Calculated properties

[revPBE+D3] Cr2HgS4 (Fd-3m, #227) (remark: D3 may have made this false): spin moment at the Cr site = 2.69 μB; vs lab value: ordered moment = 2.71 μB (for Cr, 4.2 K)
[PBE0] potassium red bronze (KMo3O9), DFT+U geometry obtained with the r2SCAN functional: theoretical minimum direct energy gap = 1.66 eV
[HSE06+D3] ilmenite MgO3Ti: orientation-averaged shear modulus G = 102 GPa, polycrystalline elastic modulus E = 259 GPa, isotropic transverse contraction ratio = 0.276, C11 = 369 GPa, C12 = 159 GPa, C13 = 100 GPa
[PET-OMat (a learned potential that was trained on PBE), at its own relaxed structure and not DFT's] H2O2Sr (Pnma, #62): formation enthalpy = -1.8 eV/atom; vs lab value: formation enthalpy = -959 kJ/mol (298 K)